Computed values

1. NbK₂I₂Br₄ (C2/m, No. 12): HSE06 theoretical band gap 1.53 eV
2. Co₇Er₂B₃ (P6/mmm, No. 191): r2SCAN (remark: 4f levels left out) theoretical band gap 0.00 eV